[DFT-HSE06] MnRhCoGe (F-43m), +1% uniaxial strain along [111]: density of states within about 0.2 eV of the Fermi level = 0.251 states/eV per atom, spin polarisation near the Fermi level = 40.82 %, largest spin moment on one atom = 3.865 μB
[optB88-vdW] Ga₃AsTe₃ (R3m): density of states within about 0.2 eV of the Fermi level = 0.286 states/eV per atom